CuGaAl in P4/nmm by PET-MAD-S 1.6 (machine-learned potential) -> V/N 15.9 Å3/atom